When half-Heusler YNiBi in F-43m (at 8 GPa) is calculated with LDA, the calculated minimum direct band gap is 1.272 eV.